DFT results

According to HSE, a W-for-Ga substitution in hexagonal GaN (charge +2, spin 1/2, about Cs symmetry, nucleus: Ga with 4 N at 1.92 to 2.01 Å, 3.23 Å from the atom with the most spin) (remark: the isotropic part lacks core polarization) has an isotropic hyperfine parameter a(⁶⁹Ga) of 132 MHz and an axial hyperfine coupling constant b of ⁶⁹Ga (with A∥ = a + 2b) of 6.94 MHz.
According to r2SCAN on HSE06 geometries, a defect pair of a Be-for-Ga substitution and a Cl-for-O substitution in β-Ga2O3 [No. 12] (charge +1, spin 1/2, on the Ga site with 4 O at a mean 1.84 Å and the O site with 3 Ga at a mean 1.91 Å, about C1 symmetry, nucleus: Ga with 6 O at 1.91 to 2.10 Å, 2.1 Å from the atom with the most spin) (remark: the isotropic part lacks core polarization; in a test radical the isotropic part was over 25% off the all-electron value) has an isotropic hyperfine parameter a(⁶⁹Ga) of -35.0 MHz and an axial hyperfine coupling constant b of ⁶⁹Ga (with A∥ = a + 2b) of -0.64 MHz.